Task: estimate the PBEsol result for Fe3Ga2 (10-11) [R-3m, rhombohedral] (13.5 Å thin film).
Answer: surface formation energy 1.99 J/m2

Q: What does PET-MAD-S 1.6 (machine-learned potential) give for the (001) surface of Sc2Ge [P4/nmm] (7.4 Å film)?
A: The surface formation energy is 1.06 J/m2.

Task: estimate the LDA result for RuCuAl3 (1 1 0) [I4mm, tetragonal] (8.8 Å thin film) (remark: doubtful: it includes the strain energy of another functional's geometry).
Answer: surface formation energy 1.68 J/m2

Q: What does r2SCAN+SOC give for Mo4C3 (11-20) [R3m, rhombohedral] (7.5 Å thin film) (remark: doubtful: it includes the strain energy of another functional's geometry)?
A: The surface formation energy is 2.69 J/m2.

Task: estimate the r2SCAN result for Cu2SnBi (10-10) [P-3m1, trigonal] (11.0 Å thin film).
Answer: surface formation energy 0.57 J/m2

Task: estimate the PBEsol result for Nb8V2Mo (0 0 1) [C2/m, monoclinic] (10.6 Å thin film).
Answer: surface formation energy 2.77 J/m2

Q: What does PET-OMAD-S (machine-learned potential) give for Au4Cu5Zn (0 1 0) [C2/m, monoclinic] (5.8 Å thin film)?
A: The surface formation energy is 1.45 J/m2.

Task: estimate the r2SCAN result for Nb2PdSi2 (1 0 0) [P4/mbm, tetragonal] (15.9 Å thin film).
Answer: surface formation energy 2.47 J/m2

Q: What does TM give for SnHgS2 (11-20) [P-3m1, trigonal] (7.3 Å thin film) (remark: doubtful: it includes the strain energy of another functional's geometry)?
A: The surface formation energy is 0.42 J/m2.

Task: estimate the HSE06 result for Ba6IrO2 (0 1 0) [C2/m, monoclinic] (4.4 Å thin film) (remark: doubtful: it includes the strain energy of another functional's geometry).
Answer: surface formation energy 0.31 J/m2

Task: estimate the EAM (force field) result for PdAg3 (1 0 0) [Pmmn, orthorhombic] (7.0 Å thin film).
Answer: surface formation energy 1.03 J/m2

Task: estimate the r2SCAN result for MgHg3SeTe3 (11-20) [R3m, rhombohedral] (4.5 Å thin film).
Answer: surface formation energy 0.17 J/m2

Task: estimate the HSE06 result for Ti2FePt (1 1 0) [P4/mmm, tetragonal] (4.0 Å thin film) (remark: doubtful: it includes the strain energy of another functional's geometry).
Answer: surface formation energy 2.27 J/m2

Task: estimate the HISS result for the (010) surface of ThZrTiO6 [Cm] (3.9 Å film) (remark: doubtful: it includes the strain energy of another functional's geometry).
Answer: surface formation energy 0.94 J/m2

Task: estimate the PBEsol result for the (311) surface of L12 Fe3Ga [Pm-3m] (5.4 Å film).
Answer: surface formation energy 2.55 J/m2

Task: estimate the PBEsol result for Rh4Al (1 1 0) [I4/m, tetragonal] (12.6 Å thin film).
Answer: surface formation energy 2.87 J/m2

Task: estimate the MACE-MPA-0 (machine-learned potential) result for the (100) surface of MgAgCu2 [I-4m2] (9.6 Å film).
Answer: surface formation energy 0.99 J/m2

Q: What does rev-vdW-DF2 give for the (100) surface of D022 NbAl3 [I4/mmm] (3.8 Å film) (remark: doubtful: it includes the strain energy of another functional's geometry)?
A: The surface formation energy is 2.19 J/m2.

Task: estimate the vdW-DF2 result for Ti7Rh (1 0 0) [Immm, orthorhombic] (6.1 Å thin film) (remark: doubtful: it includes the strain energy of another functional's geometry).
Answer: surface formation energy 1.81 J/m2

Q: What does HSE06 give for Ca5Mg4Y (1 0 1) [P4/mmm, tetragonal] (3.8 Å thin film) (remark: doubtful: it includes the strain energy of another functional's geometry)?
A: The surface formation energy is 0.66 J/m2.

Q: What does r2SCAN give for InGa3N2As2 (11-20) [R3m, rhombohedral] (5.4 Å thin film)?
A: The surface formation energy is 0.33 J/m2.

Q: What does r2SCAN+D4 give for CdHg4Se2Te3 (1 0 0) [I-4m2, tetragonal] (6.8 Å thin film) (remark: doubtful: it includes the strain energy of another functional's geometry)?
A: The surface formation energy is 0.28 J/m2.

Q: What does PBEsol give for ScFe6Ge6 (10-11) [P6/mmm, hexagonal] (11.3 Å thin film) (remark: not the ground state)?
A: The surface formation energy is 1.76 J/m2.

Task: estimate the BEEF-vdW result for Cd2Hg2ZnTe5 (1 0 0) [I-4m2, tetragonal] (4.5 Å thin film) (remark: doubtful: it includes the strain energy of another functional's geometry).
Answer: surface formation energy 0.17 J/m2

Task: estimate the r2SCAN result for Zr2Ni2Sn (1 0 0) [P42/mnm, tetragonal] (3.5 Å thin film).
Answer: surface formation energy 1.98 J/m2

Task: estimate the vdW-DF result for ScHfCuGa (1 1 0) [F-43m, cubic] (6.9 Å thin film) (remark: doubtful: it includes the strain energy of another functional's geometry).
Answer: surface formation energy 1.44 J/m2

Task: estimate the r2SCAN result for the (100) surface of ScZrTi2P2 [I4mm] (7.3 Å film).
Answer: surface formation energy 1.99 J/m2

Task: estimate the HSE06 result for La2SbO2 (1 0 1) [I4/mmm, tetragonal] (3.8 Å thin film) (remark: doubtful: it includes the strain energy of another functional's geometry).
Answer: surface formation energy 0.73 J/m2

Task: estimate the EAM (force field) result for PtPd2Au (11-20) [C2/m, monoclinic] (5.6 Å thin film).
Answer: surface formation energy 1.78 J/m2

Q: What does BEEF-vdW give for MgRuRhSi (1 1 0) [F-43m, cubic] (10.5 Å thin film) (remark: doubtful: it includes the strain energy of another functional's geometry)?
A: The surface formation energy is 1.76 J/m2.

Task: estimate the r2SCAN+D3(BJ) result for HgZn2S2Se (11-20) [R3m, rhombohedral] (3.9 Å thin film).
Answer: surface formation energy 0.35 J/m2

Task: estimate the PBEsol result for VPd2Ag (1 1 0) [P4/mmm, tetragonal] (5.9 Å thin film).
Answer: surface formation energy 1.85 J/m2